TaMn2S6 [C2/m]; r²SCAN (remark: doubtful: it includes the strain energy of another functional's geometry); formation energy per atom -0.9 eV/atom
SrPd2SiP [I4mm]; r²SCAN+SOC; formation energy per atom -0.9 eV/atom
SnGaAl₅ [P4/mmm]; r²SCAN+SOC; formation energy per atom 0.2 eV/atom
Ba₃Si₅ [P6̄2m]; HSE; formation energy per atom -0.4 eV/atom
SnGeSi [Imm2]; optB88-vdW; formation energy per atom 0.5 eV/atom
ZrTi2Nb6 [Fmmm]; HSE; formation energy per atom 0.1 eV/atom
Ir₂LaB₂N [I4/mmm]; r²SCAN; formation energy per atom -1.1 eV/atom
AlCuTa₂ [I4/mmm]; LDA; formation energy per atom -0.1 eV/atom